Calculated properties

Crystal	Case	Functional	Remark	Result
unsupported (101) nanosheet comprising 6 cationic layers of t-HfO2 (P42/nmc)	indexed on a 3.6 × 3.6 × 5.2 Å cell, 1×2 cell, bare, doped with 2 La for Hf and 1 O vacancy per 89 Å² cell, dopants in the outermost cation layer	r2SCAN on r2SCAN+rVV10 geometries	not checked against measurements; the doped film is only metastable	solution energy (hexagonal La2O3 consumed, monoclinic HfO2 formed) -1.767 eV per La; change in vacuum-level offset upon doping (face nearer the dopants minus far face) -0.62 eV
a free-standing (001) film of 6 cation layers cut from polar orthorhombic (Pca21) Hf0.5Zr0.5O2	polar axis c, Hf and Zr in alternate planes, 1×2 cell, with 2 × (OH⁻ added on the positive face and H⁺ added on the negative face), doped with 1 La for Hf and 1 interstitial H per 53 Å² cell, dopants in the outermost cation layer at the polarization's positive face	LDA on r2SCAN+rVV10 geometries	not checked against measurements	solution energy relative to hexagonal La2O3, H2O and monoclinic HfO2 -1.996 eV per La